Computed values

formula  symmetry  case  theory  result
AuMg5  P4/mmm  -  PBEsol  min. optical phonon freq. at Γ (imag. as negative) 75.10 cm⁻¹; 300 K lattice-scattering resistivity in the basal plane 6.354 μΩ-cm; ρ_ph(300 K) along c 7.820 μΩ-cm; e-ph coupling constant 0.352; electron mean free path λ (300 K) 15.13 nm
WNbZrN3  P-3m1  -  PBEsol  min. optical phonon freq. at Γ (imag. as negative) 52.04 cm⁻¹; 300 K lattice-scattering resistivity in the basal plane 51.33 μΩ-cm; ρ_ph(300 K) along c 88.18 μΩ-cm; e-ph coupling constant 0.777; electron mean free path λ (300 K) 3.204 nm
In4BAs5  I-4  -  PBEsol  min. optical phonon freq. at Γ (imag. as negative) 63.60 cm⁻¹
ThAg2Rb2O4  C2/m  on the lattice of Rb2Na2ThO4  PBEsol  min. optical phonon freq. at Γ (imag. as negative) 46.38 cm⁻¹; relative permittivity ε_r (electronic contribution, averaged over directions) 4.470; long-wavelength refractive index n_∞ averaged over polarisation directions 2.114
Ge3Si  P3m1  -  r2SCAN  min. optical phonon freq. at Γ (imag. as negative) 55.33 cm⁻¹; orientation-averaged phonon thermal conductivity at 300 K 40.90 W/(m K); κ_L perpendicular to c at 300 K 46.66 W/(m K); c-axis phonon thermal conductivity κ_ph at T = 300 K 29.37 W/(m K); mean κ_lat of the monoisotopic crystal at T = 300 K 45.75 W/(m K)
Ge6STe5  P-3m1  -  r2SCAN  min. optical phonon freq. at Γ (imag. as negative) -141.9 cm⁻¹
NbAg3S2TeSe  Cm  -  PBEsol  min. optical phonon freq. at Γ (imag. as negative) 44.56 cm⁻¹; relative permittivity ε_r (electronic contribution, averaged over directions) 6.294; long-wavelength refractive index n_∞ averaged over polarisation directions 2.509
InS  Pnnm  +1% biaxial strain in the (001) plane  PBEsol  min. optical phonon freq. at Γ (imag. as negative) 41.57 cm⁻¹; relative permittivity ε_r (electronic contribution, averaged over directions) 10.38; long-wavelength refractive index n_∞ averaged over polarisation directions 3.222
Hg2Cd3MgSe6  P3m1  -  PBEsol  min. optical phonon freq. at Γ (imag. as negative) 18.67 cm⁻¹
Zr3HfO8  I-42m  -  PBEsol  min. optical phonon freq. at Γ (imag. as negative) 83.97 cm⁻¹; orientation-averaged phonon thermal conductivity at 300 K 3.742 W/(m K); κ_L perpendicular to c at 300 K 4.028 W/(m K); c-axis phonon thermal conductivity κ_ph at T = 300 K 3.171 W/(m K); mean κ_lat of the monoisotopic crystal at T = 300 K 3.748 W/(m K)
Ag2SrTe2  I4/mmm  -  r2SCAN  min. optical phonon freq. at Γ (imag. as negative) 52.06 cm⁻¹
Cu3Ti2Mg  P4/mmm  -  PBEsol  min. optical phonon freq. at Γ (imag. as negative) 100.7 cm⁻¹
IrRb4O4  C2/m  -  r2SCAN  min. optical phonon freq. at Γ (imag. as negative) 74.34 cm⁻¹
Hf4AuZnN2  P-6m2  -  PBEsol  min. optical phonon freq. at Γ (imag. as negative) 45.15 cm⁻¹
RbHS  Cmcm  -1% biaxial strain in the (001) plane  PBEsol  min. optical phonon freq. at Γ (imag. as negative) 48.32 cm⁻¹; relative permittivity ε_r (electronic contribution, averaged over directions) 3.021; long-wavelength refractive index n_∞ averaged over polarisation directions 1.738
W3Ru2C2N3  P-6m2  -  PBEsol  min. optical phonon freq. at Γ (imag. as negative) -151.6 cm⁻¹
Pd4S  P-421c  -  PBEsol  min. optical phonon freq. at Γ (imag. as negative) 63.43 cm⁻¹
Ni2Y2Te  P-6m2  +1% biaxial strain in the (0001) plane  HSE06  min. optical phonon freq. at Γ (imag. as negative) 62.91 cm⁻¹
Ba6Se3TeS2  C2/m  -  HSE06  min. optical phonon freq. at Γ (imag. as negative) 49.53 cm⁻¹
AlMo  P4/mmm  -  EAM (force field)  min. optical phonon freq. at Γ (imag. as negative) 160.8 cm⁻¹
SnIr2Y  I4/mmm  -  HSE06  min. optical phonon freq. at Γ (imag. as negative) 119.0 cm⁻¹
Zn5STe4  R3m  +2.25% shear strain between [11-20] and [0001]  HSE06  min. optical phonon freq. at Γ (imag. as negative) 31.45 cm⁻¹
Pb7S5Se2  R-3m  -  r2SCAN  min. optical phonon freq. at Γ (imag. as negative) 20.61 cm⁻¹
Rb4Br2IClF4  Amm2  on the lattice of Cs4Br2IClF4  r2SCAN  min. optical phonon freq. at Γ (imag. as negative) -36.09 cm⁻¹; relative permittivity ε_r (electronic contribution, averaged over directions) 2.410; long-wavelength refractive index n_∞ averaged over polarisation directions 1.552
BSe  Fmm2  -  HSE06+D3  min. optical phonon freq. at Γ (imag. as negative) 125.3 cm⁻¹
Sn6SiO8  F-43m  -  PBEsol  min. optical phonon freq. at Γ (imag. as negative) -53.17 cm⁻¹; relative permittivity ε_r (electronic contribution, averaged over directions) 5.743; strong-absorption edge at α = 10 × 10⁴ cm⁻¹ 2.743 eV; reflectance R at λ = 589 nm 23.36 %; refractive index at 589 nm 2.847; k (589 nm) 0.245
Pt3Mo5  Cmmm  -  PBEsol  min. optical phonon freq. at Γ (imag. as negative) 95.33 cm⁻¹; e-ph coupling constant 0.538; electron mean free path λ (300 K) 4.928 nm
Al2In2SbAs3  P-4m2  -0.75% uniaxial strain along [001]  LDA  min. optical phonon freq. at Γ (imag. as negative) 36.06 cm⁻¹
BiAcRb2S4  P2/m  at 6 GPa  PBEsol  min. optical phonon freq. at Γ (imag. as negative) 44.68 cm⁻¹; relative permittivity ε_r (electronic contribution, averaged over directions) 6.120; long-wavelength refractive index n_∞ averaged over polarisation directions 2.474
calcium trisulfide  Aea2  -  r2SCAN  min. optical phonon freq. at Γ (imag. as negative) -51.16 cm⁻¹
AuSr2P  Fm-3m  -  WC  min. optical phonon freq. at Γ (imag. as negative) 81.23 cm⁻¹
Hg2Zn4Se2TeS3  C2  -  SevenNet-0 (machine-learned potential)  min. optical phonon freq. at Γ (imag. as negative) 23.67 cm⁻¹